Computed values

Q: What does PET-MAD-S 1.6 (machine-learned potential) give for orthorhombic LaZn₂AlGe in #44?
A: The lowest Γ-point phonon frequency excluding acoustic modes (imaginary reported as negative) is 60.50 cm-1.

Task: estimate the PET-OMat-S (machine-learned potential) result for monoclinic Ag₂In₂Se₃S in #6 (-1% uniaxial strain along [010]).
Answer: lowest Γ-point phonon frequency excluding acoustic modes (imaginary reported as negative) 20.50 cm-1

Task: estimate the MACE-MPA-0 (machine-learned potential) result for trigonal Sc₃LuO₆ in #156.
Answer: lowest Γ-point phonon frequency excluding acoustic modes (imaginary reported as negative) 83.38 cm-1

Task: estimate the r²SCAN result for rhombohedral CdZn₄Te₅ in #160.
Answer: lowest Γ-point phonon frequency excluding acoustic modes (imaginary reported as negative) 26.53 cm-1, average lattice thermal conductivity at 300 K 6.349 W m⁻¹ K⁻¹, lattice thermal conductivity κ_⊥ (normal to c) at 300 K 7.052 W m⁻¹ K⁻¹, phonon thermal conductivity along the c-axis at 300 K 4.941 W m⁻¹ K⁻¹ and average κ_L at 300 K (isotopically pure) 6.527 W m⁻¹ K⁻¹

Q: What does vdW-DF3-opt2 give for tetragonal BaPtZn₂Si in #107?
A: The lowest Γ-point phonon frequency excluding acoustic modes (imaginary reported as negative) is 78.21 cm-1.

Task: estimate the HSE06 result for cubic Ti₆IrBi in #200 (+1.5% biaxial strain in the (001) plane, other dimensions held).
Answer: lowest Γ-point phonon frequency excluding acoustic modes (imaginary reported as negative) 89.49 cm-1

Task: estimate the HSE06 result for Al2BiSbTe4 in P2/m.
Answer: lowest Γ-point phonon frequency excluding acoustic modes (imaginary reported as negative) -56.45 cm-1

Q: What does r²SCAN+D3(BJ) give for trigonal HfSSe in #156 (at 8 GPa)?
A: The lowest Γ-point phonon frequency excluding acoustic modes (imaginary reported as negative) is 28.35 cm-1.

Task: estimate the HSE06 result for Mn2RuC6P6 in P-31m (remark: not the ground state).
Answer: lowest Γ-point phonon frequency excluding acoustic modes (imaginary reported as negative) 49.48 cm-1

Q: What does r²SCAN give for rhombohedral YAl₂Ga₂N₅ in #160 (on the lattice of ScAl2Ga2N5)?
A: The lowest Γ-point phonon frequency excluding acoustic modes (imaginary reported as negative) is -30.93 cm-1, the mean electronic dielectric constant ε_∞ is 5.514, the zero-frequency electronic refractive index (directional average) is 2.348 and the birefringence (n_e − n_o) is -0.146.

Q: What does SevenNet-0 (machine-learned potential) give for L12 FeCu₃ (remark: not the ground state)?
A: The lowest Γ-point phonon frequency excluding acoustic modes (imaginary reported as negative) is 117.5 cm-1.

Q: What does SevenNet-0 (machine-learned potential) give for hexagonal Zr₄B₂SbS in #187?
A: The lowest Γ-point phonon frequency excluding acoustic modes (imaginary reported as negative) is 57.47 cm-1.